{"formula": "the gas-phase ligand exchange MoO2F2 + TiCl4 → MoO2ClF + TiCl3F", "xc": "CCSD(T)//ωB97X-D3(BJ)", "remark": "not checked against measurements; DFT didn't confirm the whole path; a lower saddle may exist; its basis overbinds saddles with such heavy atoms, so the barrier is probably too low", "298 K enthalpy of the transition structure for elementary step 2 of 2 on the singlet PES relative to infinitely separated reactants [kJ mol⁻¹]": -28.0}
{"formula": "gas-phase silylation Rh(hfac)(CO)2 + SiHCl3 → Rh(SiCl3)(CO)2 + Hhfac", "case": "Hhfac: hexafluoroacetylacetone (enol), hfac: hexafluoroacetylacetonate", "xc": "r2SCAN-D4//ωB97X-D3(BJ)", "remark": "not checked against measurements", "298 K enthalpy of the transition structure for elementary step 1 of 2 on the singlet PES relative to infinitely separated reactants [kJ mol⁻¹]": 49.6}
{"formula": "gas-phase reaction Ru(C2H5)Cp(CO)2 + SiF(OH)(OSiH3)2 → Ru(OSiF(OSiH3)2)Cp(CO)2 + C2H6", "case": "second reactant: a molecular model of a silanol beside a fluoride; surface modeled: silica", "xc": "r2SCAN-D4//ωB97X-D3(BJ)", "remark": "not checked against measurements; one step's saddle wasn't found in DFT", "298 K enthalpy of the transition structure for elementary step 1 of 2 on the singlet PES relative to infinitely separated reactants [kJ mol⁻¹]": 111.7}
{"formula": "the gas-phase silylation ReCl5 + Si2H6 → Re(SiH3)Cl4 + SiH3Cl", "xc": "PW6B95-D3(BJ)//ωB97X-D3(BJ) (ωB97X-V for some structures)", "remark": "not checked against measurements; a lower saddle may exist; part of the path wasn't followed, so the barrier may be higher; strong spin-orbit coupling is left out", "enthalpy of activation at 298 K from the separated reactants, triplet pathway [kJ mol⁻¹]": 66.6}
{"formula": "gas-phase silylation Ir(hfac)(CO)2 + Si2H6 → Ir(SiH3)(CO)2 + SiH3OC(CF3)(CHC(CF3)(O))", "case": "hfac: hexafluoroacetylacetonate", "xc": "PBE0-D3(BJ)//ωB97X-D3(BJ)", "remark": "not checked against measurements", "298 K enthalpy of the transition structure for elementary step 2 of 2 on the singlet PES relative to infinitely separated reactants [kJ mol⁻¹]": 61.8}
{"formula": "gas-phase oxidative-addition pathway from Pt(CH3)2 + SiHCl3 to PtH(SiCl3)(CH3)2", "xc": "ωB97M-V//ωB97X-D3(BJ)", "remark": "this method missed its lab check on activation energies", "298 K enthalpy of the transition structure for elementary step 2 of 2 on the singlet PES relative to infinitely separated reactants [kJ mol⁻¹]": -98.6}
{"formula": "the gas-phase ligand exchange SiCl(CH3)3 + SiCl(CH3)3 → SiCl2(CH3)2 + Si(CH3)4", "xc": "PBE0-D3(BJ)//ωB97X-D3(BJ)", "remark": "not checked against measurements; one step's saddle wasn't found in DFT", "298 K enthalpy of the transition structure for elementary step 1 of 2 on the singlet PES relative to infinitely separated reactants [kJ mol⁻¹]": 216.2}
{"formula": "gas-phase oxidative-addition pathway from RhCl3 + N2H4 to Rh(NH2)2Cl3", "xc": "r2SCAN-D4//ωB97X-D3(BJ)", "remark": "the same calculation in ωB97M-V missed its lab check on activation energies; a ground state's spin is unsure; spin-contaminated", "298 K enthalpy of the transition structure for elementary step 2 of 2 on the singlet PES relative to infinitely separated reactants [kJ mol⁻¹]": -61.7}
{"formula": "gas-phase oxidative-addition pathway from Ru(C6H6) + CH4 to RuH(C6H6)(CH3)", "xc": "ωB97M-V//ωB97X-D3(BJ) (ωB97X-V for some structures)", "remark": "this method missed its lab check on activation energies; spin-contaminated; a lower saddle may exist; a far lower saddle may exist", "298 K enthalpy of the transition structure for elementary step 2 of 2 on the singlet PES relative to infinitely separated reactants [kJ mol⁻¹]": 17.9}
{"formula": "insertion reaction HfF4 + SiF2 → Hf(SiF3)F3 in the gas phase", "xc": "PBE0-D3(BJ)//ωB97X-D3(BJ)", "remark": "the same calculation in ωB97M-V missed its lab check on activation energies; a lower saddle may exist; part of the path wasn't followed, so the barrier may be higher; a far lower saddle may exist", "298 K enthalpy of the transition structure for elementary step 2 of 2 on the singlet PES relative to infinitely separated reactants [kJ mol⁻¹]": -5.9}
{"formula": "the gas-phase reaction CoCp(CO)2 + Si(OCH3)(OSiH3)3 → Co(CH3O)(CO)2 + Si(OSiH3)3(cyclo[CHCHCHCHCH])", "case": "second reactant: a molecular model of a methoxy group; surface modeled: silica", "xc": "r2SCAN-D4//ωB97X-D3(BJ)", "remark": "not checked against measurements; a lower saddle may exist", "H(TS) − H(separated reactants) at 298 K for triplet step 2 of 2 [kJ mol⁻¹]": 186.6}
{"formula": "the gas-phase reaction Si(OCH3)3(CH2CH2CH3) + cyclo[NHSiH2NHSiH2] → Si(OCH3)2(CH2CH2CH3)(NHSiH2NHSiH2OCH3)", "case": "second reactant: a molecular model of a silazane ring of two Si; surface modeled: silicon nitride", "xc": "PBE0-D3(BJ)//ωB97X-D3(BJ)", "remark": "not checked against measurements; a structure keeps a stray imaginary mode; a lower saddle may exist", "298 K enthalpy of the transition structure for elementary step 1 of 2 on the singlet PES relative to infinitely separated reactants [kJ mol⁻¹]": 17.4}